Calculated properties

Compound	Space group	System	Method	Remark	A_iso(⁴³Ca) [MHz]	Anisotropic ⁴³Ca hyperfine constant b (A∥ = a + 2b) [MHz]
α-Al2O3	R-3c	C on O's site next to Ca on Al's site, charge -1, spin 1, about C1 symmetry, nucleus: Ca with 5 O at 2.07 to 2.34 Å and 1 C at 2.34 Å, part of the defect, 2.34 Å from the atom with the most spin	PBEsol on HSE06 geometries	the isotropic part lacks core polarization	-14.6	-3.20
wurtzite GaN	P63mc	Cd(Ga)-Ca(Ga) associate, charge +1, spin 3/2, about C1 symmetry, nucleus: Ca with 4 N at 2.19 to 2.26 Å, part of the defect, 2.26 Å from the atom with the most spin	HSE06 hybrid DFT	a state with opposed spins is lower; the ground state is unsure; the isotropic part lacks core polarization	-8.48	-1.99